Simulation summary

Na1 P1 (space group P2₁2₁2₁, no. 19) by DFT (r2SCAN) => net magnetic moment μ 0.00 Bohr magnetons per atom
C16 Li1 Ta8 Tm7 (space group P1̄, no. 2) by DFT (r2SCAN) => mean atomic volume 12.6 Å3/atom
(101̄7) 6R-CaSi₂ surface by r2SCAN+rVV10 => work function φ 3.76 eV
La2BeGa2O7 (space group P-421m), (201) surface by DFT (r2SCAN) => specific surface energy 1.15 J/m²
TaW2B4 (space group Immm), (110) surface by DFT (r2SCAN) => specific surface energy 2.23 J/m²
Ag2 Cd1 S4 Si1 (space group Pmn2₁, no. 31), substitutional Ni impurity at the Ag site (Ni_Ag) by the study of a defect (r2SCAN, along one configuration coordinate) => FWHM of the defect emission band at 300 K 0.28 eV, defect Huang-Rhys factor S 6.1
Co2As2O5 (space group Pccn) by r2SCAN+U (remark: the magnetic order is undecided) => net magnetic moment μ 0.00 Bohr magnetons per atom
half-Heusler ScNiSb by r2SCAN+rVV10 => mean atomic volume 18.5 Å3/atom